{"compound": "Ga2SnO4", "space_group": "Ama2", "method": "DFT (r2SCAN)", "remark": "signs depend on the cell's orientation", "second-harmonic coefficient (d33) [pm/V]": -5.28, "second-harmonic coefficient (d31) [pm/V]": -1.84, "second-harmonic coefficient (d32) [pm/V]": -0.56}
{"compound": "Y4CoCr3O12", "space_group": "P-1", "system": "at 600 K", "method": "r²SCAN+U", "lattice thermal conductivity (a) [W/(m K)]": 4.8, "lattice thermal conductivity (b) [W/(m K)]": 4.7, "lattice thermal conductivity (c) [W/(m K)]": 4.8}
{"compound": "CaCuMnTe3", "space_group": "P21/m, #11", "method": "r²SCAN+rVV10", "mean on site force constant (Ca) [N/m]": 51, "mean on site force constant (Cu) [N/m]": 60, "mean on site force constant (Mn) [N/m]": 70, "mean on site force constant (Te) [N/m]": 80}
{"compound": "TbNi2Si2", "space_group": "I4/mmm, #139", "method": "DFT (r2SCAN)", "phonon energy below which half of the resistivity at 77 K lies [meV]": 15}
{"compound": "MgAs2Te4", "space_group": "R-3m, #166", "method": "r²SCAN+rVV10", "remark": "without LO-TO splitting", "top optical phonon [cm⁻¹]": 240}
{"compound": "HgCd2SeS2", "space_group": "Cmc21", "method": "r²SCAN+rVV10", "energy of formation [eV per atom]": -0.58}
{"compound": "Ba2Zn7F18", "space_group": "P-1, #2", "system": "T = 300 K", "method": "DFT (r2SCAN)", "lattice thermal conductivity [W/(m K)]": 1.8, "isotopically pure lattice thermal conductivity [W/(m K)]": 1.8, "lattice thermal conductivity in 100 nm grains [W/(m K)]": 1.6, "lattice thermal diffusivity [mm²/s]": 0.64, "isochoric heat capacity [MJ/(m³ K)]": 2.88, "heat capacity weighted anharmonic linewidth percent of frequency": 4.7}
{"compound": "InGa3N4", "space_group": "P3m1", "method": "r²SCAN+SOC", "remark": "The undoped crystal's own electrons and holes change the coefficient by 10 μV/K or more up to 10¹⁸ per cm³ at 900 K, and the second set's often at heavier doping and lower temperature too. Those values hang on the gap, and on giving electrons and holes the same relaxation time. r2SCAN usually makes a gap too narrow. HSE06 gives these bands a gap of 1.85 eV", "undoped conductivity over relaxation time (600 K) [×10¹⁸ per Ω m s]": 0.00022, "undoped conductivity over relaxation time (900 K) [×10¹⁸ per Ω m s]": 0.012}